Simulation summary

trigonal AgGaSeTe (#156) was studied in PBE+D3(BJ), where its density of states within about 0.2 eV of the Fermi level equals 0.358 states/eV per atom and its mean Fermi velocity equals 6.331 10⁵ m/s.
ScVSe2Te2 (P-6m2) was studied in rSCAN, where its density of states within about 0.2 eV of the Fermi level equals 0.406 states/eV per atom, its spin polarisation near the Fermi level equals 22.47 % and its largest spin moment on one atom equals 1.214 μB.
orthorhombic HTiS₂ (#63) was studied in DFT-PBEsol, where its density of states within about 0.2 eV of the Fermi level equals 0.385 states/eV per atom.
Within RPBE, cubic Li₂AgSn (#225) is found to have a density of states within about 0.2 eV of the Fermi level of 0.306 states/eV per atom, a mean Fermi velocity of 10.24 10⁵ m/s, a shear modulus (Hill average) of 19.04 GPa, a Young's modulus (Hill average) of 49.01 GPa, an elastic constant C11 of 46.42 GPa and an elastic constant C12 of 34.37 GPa.
hexagonal LuPdIn (#189) (under biaxial strain of +2% in the (0001) plane) was studied in r²SCAN+SOC, where its density of states within about 0.2 eV of the Fermi level equals 0.599 states/eV per atom.
Within PW91, HfNb (Pm-3m) is found to have a density of states within about 0.2 eV of the Fermi level of 1.972 states/eV per atom and a mean Fermi velocity of 4.160 10⁵ m/s.
Within DFT-PBE, monoclinic Pt₂RuIrSi₄ (#6) (at a pressure of 12 GPa) is found to have a density of states within about 0.2 eV of the Fermi level of 0.208 states/eV per atom, a spin polarisation near the Fermi level of 9.20 % and a largest spin moment on one atom of 0.187 μB.
Within DFT (LDA), tetragonal Ba₂BiNbO₆ (#123) is found to have a density of states within about 0.2 eV of the Fermi level of 0.115 states/eV per atom.
Within DFT (LDA), tetragonal HfWO₄ (#119) is found to have a density of states within about 0.2 eV of the Fermi level of 0.395 states/eV per atom.
ZrMoN2 (P-3m1) (+3% biaxial strain in the (11-20) plane, other dimensions held) was studied in DFT (LDA), where its density of states within about 0.2 eV of the Fermi level equals 0.323 states/eV per atom.
Within PW91, hexagonal Sc₂V (#187) is found to have a density of states within about 0.2 eV of the Fermi level of 1.071 states/eV per atom, a mean Fermi velocity of 2.686 10⁵ m/s, a spin polarisation near the Fermi level of -44.48 % and a largest spin moment on one atom of 1.685 μB.
Within DFT-PBEsol, tetragonal GdRu₂Ge₂ (#139) (under biaxial strain of +1% in the (001) plane) is found to have a density of states within about 0.2 eV of the Fermi level of 0.550 states/eV per atom, a spin polarisation near the Fermi level of -8.05 %, a largest spin moment on one atom of 6.802 μB, an energy relative to the unstrained cell of 2.175 meV/atom and a mean in-plane stress, positive in tension of 2.208 GPa.
Measurements on unstrained Ni3Fe (Cu3Au type (L1_2), Pm-3m) find an ordered moment of 2.97 μB (for Fe, 298 K, neutron diffraction and magnetization). Within rev-vdW-DF2, L12 Ni₃Fe (#221) (under biaxial strain of +1% in the (001) plane) is found to have a density of states within about 0.2 eV of the Fermi level of 0.800 states/eV per atom, a spin polarisation near the Fermi level of -61.43 %, a largest spin moment on one atom of 2.839 μB, an energy relative to the unstrained cell of 1.827 meV/atom and a mean in-plane stress, positive in tension of 2.551 GPa.
Within DFT (r2SCAN), tetragonal SnGePb₆ (#111) is found to have a density of states within about 0.2 eV of the Fermi level of 0.219 states/eV per atom.
hexagonal TiTaN₂ (#187) was studied in WC, where its density of states within about 0.2 eV of the Fermi level equals 0.428 states/eV per atom and its mean Fermi velocity equals 3.941 10⁵ m/s.
rhombohedral MnSnTe₃ (#146) was studied in DFT-PBE, where its density of states within about 0.2 eV of the Fermi level equals 0.453 states/eV per atom, its spin polarisation near the Fermi level equals 38.01 % and its largest spin moment on one atom equals 3.585 μB.